Calculations on diffusion of the interstitial O along the coincidence interface of tetragonal MoSi2(110) with N-terminated TiN(111) (4:9 supercell match, relative rotation 0.1°, with the strain (0.9% and 0.6%) applied to TiN) with RPBE (remark: the same calculation in r2SCAN missed its lab check; an idealized interface) yield a ΔE_seg (reference: same defect in bulk MoSi2, negative = segregation favored) of -3.26 eV.
Calculations on diffusion of the Si self-interstitial along the (112)[1-10] symmetric tilt grain boundary in C11b MoSi2 with RPBE (remark: not checked against measurements) yield a ΔE_seg (reference: same defect in bulk MoSi2, negative = segregation favored) of -3.77 eV.